* SiGe (space group Pmma): RPA@r2SCAN energy relative to the zinc blende structure 0.51 meV/atom
* GaAs (space group P63/mmc, No. 194): RPA@r2SCAN (remark: doubtful: it includes the strain energy of another functional's geometry) energy relative to the zinc blende structure 435.0 meV/atom